clean Si(001)-2×1, band of the antisymmetric C-H stretch of CH3 bonded to Si (2 modes per cell) at the reacting site after the step SiH3CH3(g) → SiH2CH3* + H* (at the two atoms of one dimer (bare Si and bare Si)), 2.4 nm² cell
functional: r2SCAN+rVV10
remark: the product may have lower forms
harmonic wavenumber (intensity-weighted mean): 3103 cm-1
anharmonic wavenumber (Morse estimate): 2977 cm-1
harmonic wavenumber with D in place of H: 2296 cm-1

a-SiO2 with 4.1 surface OH sites per nm², band of the antisymmetric C-H stretch of CH2 bonded to two C (mixed with the antisymmetric C-H stretch of CH2 bonded to C and Si; one mode per cell) at the reacting site after the step O-H* + Si(nPr)(OMe)3 → O-Si(nPr)(OMe)2* + MeOH, simulation cell of 1.5 nm²
functional: r2SCAN+rVV10
remark: such values missed their lab check in r2SCAN+rVV10; one small patch, and a learned potential made the glass; the product may have lower forms
harmonic wavenumber: 3052 cm-1
anharmonic wavenumber (Morse estimate): 2921 cm-1
harmonic wavenumber with D in place of H: 2261 cm-1